Calculated properties

Q: What does r²SCAN give for an unsupported (101̄0) film with a thickness of 2.35 nm, made of Ru (P6₃/mmc) (20-atomic-layer slab, Ru-terminated on both sides with an unrelaxed first interlayer spacing of 0.78 Å) (remark: not checked against measurements; magnetic here, unlike the bulk, perhaps spuriously)?
A: The per-atom excess energy E_exc vs. bulk (0 K) is 0.229 eV per atom and the (E − E_bulk)/A at 0 K (A the nominal surface area) is 3.17 J/m^2.